{"formula": "gas-phase dissociative electron attachment e⁻ + SbCl3(PMe3) → SbCl2(PMe3)⁻ + Cl", "xc": "PBE0-D3(BJ)//ωB97X-D3(BJ)", "remark": "not checked against measurements", "0 K thermochemical limit for the reaction [eV]": 1.42}
{"formula": "the gas-phase dissociative electron attachment e⁻ + Zr(OMe)4(PH3) → Zr(OMe)3(PH3)⁻ (as loosely held pieces) + OCH3", "xc": "PBE0-D3(BJ)//ωB97X-D3(BJ)", "remark": "not checked against measurements", "0 K thermochemical limit for the reaction [eV]": 4.39}
{"formula": "gas-phase dissociative electron attachment e⁻ + BMe2(OPh) → BMe(OPh) + CH3⁻", "xc": "CCSD(T)//ωB97X-D3(BJ)", "remark": "not checked against measurements", "0 K thermochemical limit for the reaction [eV]": 4.38}
{"formula": "the gas-phase dissociative electron attachment e⁻ + CuF(hfac) → Cu(hfac)⁻ + F", "case": "hfac: hexafluoroacetylacetonato", "xc": "r2SCAN-D4//ωB97X-D3(BJ)", "remark": "not checked against measurements", "0 K thermochemical limit for the reaction [eV]": 2.35}
{"formula": "capture of a free electron by vapor-phase GeCl3(O2CH) with dissociation to GeCl3⁻ + O2CH", "xc": "CCSD(T)//ωB97X-D3(BJ)", "remark": "not checked against measurements", "0 K thermochemical limit for the reaction [eV]": 0.21}
{"formula": "gas-phase ion-pair formation e⁻ + ZnMe2(OMe2) → ZnMe(OMe2)⁺ + CH3⁻ + e⁻", "xc": "CCSD(T)//ωB97X-D3(BJ)", "remark": "not checked against measurements", "0 K thermochemical limit for the reaction [eV]": 8.32}
{"formula": "gas-phase dissociative ionization e⁻ + Cu(acac)(PMe3) → Cu(acac)⁺ + PMe3 + 2 e⁻", "case": "acac: acetylacetonato", "xc": "ωB97M-V//ωB97X-D3(BJ)", "remark": "not checked against measurements; the double hybrid and the other functionals disagree", "0 K thermochemical limit for the reaction [eV]": 9.47}
{"formula": "the gas-phase dissociative electron attachment e⁻ + InBr3(NCMe) → InBr2(NCMe)⁻ (as loosely held pieces) + Br", "case": "NCMe: acetonitrile", "xc": "CCSD(T)//ωB97X-D3(BJ)", "remark": "not checked against measurements", "0 K thermochemical limit for the reaction [eV]": 0.14}